| formula | space group | system | method | remark | result |
|---|---|---|---|---|---|
| gas-phase reaction TiCl3 → TiCl2 + Cl | - | - | ωB97M-V//PBE0-D3(BJ) | - | bond dissociation enthalpy at 298 K 426.6 kJ/mol; Gibbs energy of reaction at 298 K and 1 bar 387 kJ/mol; Gibbs energy of reaction at 500 K and 1 bar 359 kJ/mol; Gibbs energy of reaction at 700 K and 1 bar 332 kJ/mol |
| a 6-atom Pt cluster on bare wurtzite ZnO(10-10) | - | lowest form found, unreacted with the surface | DFT-PBEsol | the same calculation in r2SCAN+rVV10 missed its lab check; rests on an intact structure that is metastable against reacting with the surface | binding energy per atom against isolated adatoms (positive if bound) 1.65 eV; energy to detach one atom as an isolated adatom 2.21 eV; energy per atom relative to the bulk metal 1.61 eV; energy to split into adsorbed clusters of 4 and 2 atoms 3.26 eV; energy to split into adsorbed clusters of 3 and 3 atoms 2.60 eV |
| NTa | P-6m2 | WC-type structure, in biaxial tension in (11-20), equal strains in the plane, free along its normal | DFT-r2SCAN | - | stiffness of the softest long-wavelength acoustic wave (at 10% biaxial strain) 41.3 GPa |
| solid Ru(C9H12)(acac)2 (C9H12 has SMILES C1=CC2CC=CC(C1)C2) | - | molecular crystal, space group P-1, 2 formula units per primitive cell | r²SCAN-D4//rev-vdW-DF2 | the same calculation in rev-vdW-DF2 missed its lab check on differences between like compounds | static sublimation energy (no vibrations) 122.5 kJ/mol; sublimation enthalpy at 298 K (estimated as the static energy minus 2RT) 117.5 kJ/mol; D4 dispersion part of the static sublimation energy 84.3 kJ/mol |
| a-HfO2 surface, no adsorbates | - | etch step (*Br)2(*O)2HfBr2 → the surface without it + HfBr4(g) (HfBr4 leaving; once the site has reacted with 4 HBr), 1.19 nm² cell | ωB97M-V//r²SCAN+rVV10 | not checked against measurements; it's only for a move to another site; one patch of a glass that a learned potential made | reaction energy (to the adsorbed products, before desorption) 0.40 eV |
| clean (0001) facet of Ru | - | full inhibitor layer of 1,3-dimethylimidazol-2-ylidene (bound by IMe → C5H7N2* + ½ H2), 1.57 nm² cell, 3.8 molecules per nm² | r²SCAN+rVV10 | this method missed its lab check on layers' densities and losses | mean reaction energy per molecule -2.12 eV; reaction energy of putting back the most weakly held molecule -1.02 eV |
| gas-phase reaction Ir(C5Me5)(chd) + NH3 → Ir(NH2)(chd) + C5Me5H | - | chd: 1,3-cyclohexadiene | CCSD(T)//PBE0-D3(BJ) | not checked against measurements | reaction enthalpy at 298 K 206.2 kJ/mol |
| (101) surface of α-cristobalite SiO2 with a single-silanol density of 4.9 nm⁻² | - | etch step (*CH2)2(*O)SiF + HF(g) → (*CH2)2SiF2 + *OH (HF breaking the Si-O back bond; CH2 in place of two of the site's O neighbours), 1.63 nm² cell | r²SCAN+rVV10 | - | zero-point correction to the activation barrier (from the adsorbed state) -0.03 eV; zero-point correction to the transition-state energy (relative to the separated reactants) 0.04 eV; zero-point correction to the adsorption energy before reaction 0.08 eV; zero-point correction to the reaction energy (from the separated reactants to the product) 0.10 eV |
| adsorbed O3 on bare Ta(110) | - | coverage 0.81 per nm², reacted: split into 3 × O (on Ta), 2 O-O bonds opened | rev-vdW-DF2 | - | shortest bond from adsorbate O to surface Ta 2.02 Å |
| the gas-phase reaction GaCl2(NMe2) → GaHCl2 + MeN=CH2 | - | - | r²SCAN-D4//PBE0-D3(BJ) | not checked against measurements | reaction enthalpy at 298 K 133.6 kJ/mol |
| reaction 3 Ir(CH2CHCH2)(CO)3(g) + 5 SiH4(g) → Ir3Si5(s) + 3 CH3CHCH2(g) + 9 CO(g) + 17/2 H2(g) | - | - | CCSD(T) with measured sublimation enthalpies and rev-vdW-DF2's formation energy of the solid | - | reaction enthalpy at 298 K -3.99 eV |
| bare TiN(100) surface | - | surface Ti atom (bonded to 4 N, and to N of the adsorbate; 0.2 Å below the adsorbate-free surface's top heavy atom; one of 2 alike) beside adsorbed atomic N, coverage 0.86 per nm² | PBEsol ΔSCF on r²SCAN+rVV10 geometries | its lab check passed, but had no case like this; a bond of the surface opens | core-level Ti 2p3/2 binding-energy shift (relative to the substrate's own line) -0.11 eV |